Simulation summary

Formula & Symmetry & System & Theory & Remark & Lattice thermal conductivity along the most conductive direction at 100 K (BTE, r2SCAN+U) [W/mK] & Average κL at 100 K without isotope scattering (r2SCAN+U, phonon BTE) [W/mK] & r2SCAN+U phonon thermal conductivity in the a direction at 100 K from Boltzmann transport theory [W/mK] & Lattice thermal conductivity along the b axis at 100 K (BTE, r2SCAN+U) [W/mK] & r²SCAN+U Boltzmann transport lattice thermal conductivity κ_lat along [001] at 100 K [W/mK] \\
\hline
NiAsO3 & P21/c & temperature: 100 & r2SCAN+U & without scattering by spins & 2.56 & 1.84 & 1.71 & 1.21 & 2.51 \\